hexagonal BN, +2.4% [11-20]/[0001] shear strain; rVV10; energy relative to the unstrained structure 0.085 meV atom⁻¹; shearing stress (τ) 0.115 GPa
Sr5MgO6 [C2/m], +1% biaxial strain in the (100) plane; r2SCAN+D3(BJ)-ATM; energy relative to the unstrained structure 1.919 meV atom⁻¹; average in-plane stress (σ$_{xx}$ + σ$_{yy}$)/2 (tensile > 0) 1.926 GPa
Pt3CuAl2 [P3m1], +3.6% biaxial strain in the (0001) plane, other dimensions held; EAM (force field) (remark: doubtful: it relaxed to a cell whose proportions differ from the given one's by over 8%); energy relative to the unstrained structure 42.96 meV atom⁻¹; average in-plane stress (σ$_{xx}$ + σ$_{yy}$)/2 (tensile > 0) 11.11 GPa
Ru4Al3In9 [P1], +1.2% biaxial strain in the (001) plane; DFT (r2SCAN); energy relative to the unstrained structure 3.114 meV atom⁻¹; average in-plane stress (σ$_{xx}$ + σ$_{yy}$)/2 (tensile > 0) 1.927 GPa